Crystal, Symmetry, Case, Method, Remark, Energy relative to the Cm ordering with 46% unlike pairs [meV atom⁻¹]
Al2GaInSb4, P1, "P1-type order, 50% pairs of dissimilar atoms", revTPSS, doubtful: it includes the strain energy of another functional's geometry, 1.013
Hg4S2SeTe, P1, "Cm-type order, 54% pairs of dissimilar atoms", Stillinger-Weber (force field), -, -7.160
In2GaAlP4, P1, P1 order with 50% unlike pairs, SevenNet-l3i5+D3(BJ) (machine-learned potential), -, -10.31
Ga4PAsSb2, P1, "P1-type order, 58% pairs of dissimilar atoms", GGA-PBE, -, -13.75
CdHgZn2S4, P1, Cm order with 54% unlike pairs, GGA-PBEsol, -, -21.23